Computed values

crystal, space group, case, method, remark, result
NiSi, Pnma, La on Si's site, r2SCAN, not checked against measurements; may not be converged with the cell's size, solution energy (against bulk La and bulk Si) 2.66 eV
SiTi, "Pnma, no. 62", interstitial Co (Coᵢ), RPBE on r2SCAN geometries, not checked against measurements, solution energy (against bulk Co) 1.48 eV
added Hf atom in a-Ru₄₆W₂₈N₂₆, -, "relaxed from the largest voids, mean over sites", r2SCAN, not checked against measurements; a learned potential made the glass, solution energy (against bulk Hf) -2.06 eV
ZrB2, P6/mmm, interstitial Mg, PBEsol on r2SCAN geometries, not checked against measurements; may not be converged with the cell's size; it pushes an atom of B off its site, solution energy (against bulk Mg) 10.30 eV
Al₃Nb, "I4/mmm, no. 139", "Sc-on-Al substitution (Sc_Al), the lowest of the inequivalent sites", r2SCAN, not checked against measurements, solution energy (against bulk Sc and bulk Al) 0.64 eV
added Zn atom in a-Ni₅₀Zr₅₀, -, "relaxed from the largest voids, mean over sites", PBEsol on r2SCAN geometries, not checked against measurements; a learned potential made the glass, solution energy (against bulk Zn) 0.02 eV; solution energy at the easiest hop's saddle (against bulk Zn) 0.78 eV
NV, "P6̄m2, no. 187", interstitial Fe (Feᵢ), optB86b-vdW on r2SCAN geometries, not checked against measurements, solution energy (against bulk Fe) 7.36 eV
NiSi2, Fm-3m, "interstitial N, most stable site, N next to 2 Si and 1 Ni, N taken from N2 gas", r2SCAN, not checked against measurements, solution energy (without zero-point energy) 1.54 eV; solution energy (with zero-point energy) 1.57 eV